| formula | functional | remark | dissociation energy at 0 K [eV] |
|---|---|---|---|
| the gas-phase dissociation InMe(SH)⁺ → In(SH) + CH3⁺ | ωB97M-V//ωB97X-D3(BJ) | not checked against measurements | 4.08 |